Calculated properties

BaMnO2Cl (Cmcm) was studied in r2SCAN+U, where its net magnetic moment equals 0.00 μB per atom. Zn2Ni3TeO8 (R-3m) was studied in r2SCAN+U, where its net magnetic moment equals 0.00 μB per atom. Within r2SCAN, CaLaRe4Si4C2 (P4/mmm) is found to have a net magnetic moment of 0.00 μB per atom. Within r2SCAN+rVV10, ε-Ag2V4O11 is found to have a net magnetic moment of 0.00 μB per atom. Within r2SCAN, KYSn (Pnma) is found to have a net magnetic moment of 0.00 μB per atom. Within r2SCAN+rVV10, Ba2PaP3 (C2/m) is found to have a net magnetic moment of 0.00 μB per atom. CrTcSbO6 (P42nm) was studied in r2SCAN+U, where its net magnetic moment equals 0.00 μB per atom. NaC (I41/acd) was studied in PBE, where its net magnetic moment equals 0.00 μB per atom. Within r2SCAN+rVV10, ordered In0.5Ga0.5S (P63mc) is found to have a net magnetic moment of 0.00 μB per atom. Yb4Sb2O (I4/mmm) was studied in r2SCAN, where its net magnetic moment equals 0.00 μB per atom. LuCuSn (P63mc) was studied in PBE, where its net magnetic moment equals 0.00 μB per atom. Within r2SCAN, LiMgB (P63/mmc) is found to have a net magnetic moment of 0.00 μB per atom. Within r2SCAN, Li3Ti4O9 (C2/m) is found to have a net magnetic moment of 0.00 μB per atom. Within PBE, Sb3B3O6(BO3)2 (Cm) is found to have a net magnetic moment of 0.00 μB per atom. LiYbAlF6 (P-31c) was studied in PBE0, where its net magnetic moment equals 0.00 μB per atom. Within r2SCAN+U+rVV10, hexagonal RbMnCl3 is found to have a net magnetic moment of 0.00 μB per atom. Within r2SCAN, YPtHg (Pnma) is found to have a net magnetic moment of 0.00 μB per atom. Within PBE, CsBaBe4As4 (P4/mmm) is found to have a net magnetic moment of 0.00 μB per atom. V5Ge3B (P63/mcm) was studied in PBE, where its net magnetic moment equals 0.00 μB per atom. LiRuGe (P4/nmm) was studied in r2SCAN (remark: the magnetic order is undecided), where its net magnetic moment equals 0.28 μB per atom. PrSb2O4I (P4/mmm) was studied in PBE (remark: 4f moments left out), where its net magnetic moment equals 0.00 μB per atom. CaY2H4 (P-3m1) was studied in r2SCAN, where its net magnetic moment equals 0.24 μB per atom. Within PBE, CsRbI2 (R-3m) is found to have a net magnetic moment of 0.00 μB per atom. Within HSE06, CaNbF7 (Pmmn) is found to have a net magnetic moment of 0.00 μB per atom. Be3H4Cl2 (P1) was studied in HSE06, where its net magnetic moment equals 0.00 μB per atom. Ti3Fe10Si7 (I4/mmm) was studied in PBE, where its net magnetic moment equals 0.00 μB per atom. Within r2SCAN, tetragonal AgInS2 is found to have a net magnetic moment of 0.00 μB per atom. ScNbNi2Si2 (Pmn21) was studied in r2SCAN, where its net magnetic moment equals 0.00 μB per atom. Gd2AlGe2 (Immm) was studied in r2SCAN, where its net magnetic moment equals 2.95 μB per atom. Rb2CrSnTe4 (I222) was studied in r2SCAN, where its net magnetic moment equals 0.00 μB per atom. Within r2SCAN+U, farringtonite-type Co3(PO4)2 is found to have a net magnetic moment of 0.00 μB per atom. As2Se2S (R-3m) was studied in r2SCAN+rVV10, where its net magnetic moment equals 0.00 μB per atom.